Computed values

| Formula | Case | Method | Remark | Zn 2p binding energy relative to the average for zinc in the defect-free film [eV] |
|---|---|---|---|---|
| non-crystalline InGaZnO4 formed by cooling at 270 kelvin per picosecond | Zn atom (with a share of the trapped electrons; neighbours O at 1.85, 2.08 and 2.13 Å; nearest metal In at 2.53 Å; 4.87 Å from the defect) at interstitial H (charge -1; as a hydroxyl; nearest metals Zn at 2.1 Å, Ga at 2.3 Å, Ga at 2.5 Å, In at 2.9 Å and In at 3.2 Å) | r2SCAN ΔSCF | not checked against measurements; a learned potential made the glass; metals trap two of the electrons, and in HSE06 such forms are almost never as stable as charge +1; includes a lasting rearrangement of the glass; without the cell's charged background, about 0.2 eV higher per unit of positive charge | 0.40 |